Within r2SCAN+rVV10//rev-vdW-DF2, the reaction HCOOH* → HCO* + OH* on Ir(211) precovered with 1.6 (MeCp) per nm² (1.82 nm² cell) (remark: the same calculation in rev-vdW-DF2 missed its lab check on clean surfaces' barriers; any barrier to entering the layer is left out) is found to have an ETS relative to the gas-phase reactant of -0.90 eV.
HCOOH(ads) → HCOO(ads) + H(ads) on Mo(321) at a F precoverage of 10.8 nm⁻² (supercell area of 1.11 nm²) was studied in r2SCAN+rVV10//rev-vdW-DF2 (remark: the same calculation in rev-vdW-DF2 missed its lab check on clean surfaces' barriers; any barrier to entering the layer is left out), where its ETS relative to the gas-phase reactant equals -0.09 eV.
Within optB88-vdW//rev-vdW-DF2, the reaction SiH3N(CH3)2* → SiH2N(CH3)2* + H* on Ru/Si-terminated CsCl-type RuSi(110) precovered with 12.3 F per nm² (supercell area of 0.97 nm²) (remark: the same calculation in rev-vdW-DF2 missed its lab check on clean surfaces' barriers; the layer has a lower arrangement that the search missed; the surface itself rearranges; counts from the reactant's rearranged layer; may include a further rebuilding of the surface; any barrier to entering the layer is left out) is found to have an ETS relative to the gas-phase reactant of -0.91 eV.
the conversion of adsorbed HCOOH to adsorbed CHOH plus adsorbed oxygen on Ru(0001) covered beforehand by 1.3 hfac per nm² (1.59 nm² cell, hfac: hexafluoroacetylacetonate) was studied in rev-vdW-DF2 (remark: this method missed its lab check on clean surfaces' barriers; any barrier to entering the layer is left out), where its ETS relative to the gas-phase reactant equals -0.21 eV.
CH3CH2OH(ads) → CH3CHOH(ads) + H(ads) on Rh(111) at a F precoverage of 9.9 nm⁻² (supercell area of 1.01 nm²) was studied in RPBE//rev-vdW-DF2 (remark: any barrier to entering the layer is left out), where its ETS relative to the gas-phase reactant equals 0.60 eV.
the reaction Ni(dmap)2* → Ni(CH3N(CH3)CH2C(CH3)O)(dmap)* + H* on Ni/Si-terminated NiSi(111) precovered with 3.9 I per nm² (1.54 nm² cell, dmap: 1-dimethylamino-2-propoxide) was studied in optB88-vdW//rev-vdW-DF2 (remark: the same calculation in rev-vdW-DF2 missed its lab check on clean surfaces' barriers; the saddle has no imaginary mode on a rigid slab; any barrier to entering the layer is left out), where its ETS relative to the gas-phase reactant equals -1.81 eV.
Within r2SCAN+rVV10//rev-vdW-DF2, H loss from SiH3Cl* to give SiH2Cl* and H* on the Si-terminated (10-12) facet of NbSi2 already carrying 16.3 F adatoms per nm² (supercell area of 1.53 nm²) (remark: the same calculation in rev-vdW-DF2 missed its lab check on clean surfaces' barriers; the layer has a lower arrangement that the search missed; the surface itself rearranges; the layer rearranges into a lower form than its reference; may include a further rebuilding of the surface; only an estimate, as no saddle converged) is found to have an ETS relative to the gas-phase reactant of 0.89 eV and a ΔΔE_TS (covered − clean, each vs. gas phase) of 1.90 eV.
Within optB88-vdW//rev-vdW-DF2, the decomposition of Ti(CH3)Cl3* into Ti(CH2)Cl3* and H* over Si-terminated C54 TiSi2(111) with CH3 preadsorbed at 8.8 × 10¹⁴ cm⁻² (supercell area of 1.36 nm²) (remark: the same calculation in rev-vdW-DF2 missed its lab check on clean surfaces' barriers; the surface itself rearranges; the layer rearranges into a higher form than its reference, and a lower one may exist; may include a further rebuilding of the surface) is found to have an ETS relative to the gas-phase reactant of 1.75 eV.